Simulation summary

Q: What does vdW-DF-cx give for a (110)-oriented Ag3CuAl3 surface [I4mm] (thickness t = 8.4 Å) (remark: doubtful: it includes the strain energy of another functional's geometry)?
A: The surface formation energy is 1.25 J m-2.

Task: estimate the r2SCAN+D3(BJ)-ATM result for a (10-10)-oriented Mg2IrAl3 surface [P6_3/mmc] (thickness t = 9.1 Å).
Answer: surface formation energy 1.17 J m-2

Q: What does mBEEF give for the (010) surface of CsNa2H3 [Immm] (9.5 Å film) (remark: doubtful: it includes the strain energy of another functional's geometry)?
A: The surface formation energy is 0.20 J m-2.

Q: What does r2SCAN give for the (001) surface of PtGeTe [P213] (12.5 Å film)?
A: The surface formation energy is 0.84 J m-2.